formula  case  functional  electron affinity (EA) [eV]
SnS2 (tin disulfide)  nanosheet, under an in-plane biaxial strain of +2.4%  DFT (PBEsol)  5.32